Simulation summary

| formula | symmetry | theory | remark | ΔE_mix vs. P-3m1 Cs2PuCl6 and P-3m1 Cs2PuBr6 [meV atom⁻¹] |
|---|---|---|---|---|
| monoclinic Cs2PuBr5Cl | Cm | PBEsol+U | doubtful: it includes the strain energy of another functional's geometry | 1.712 |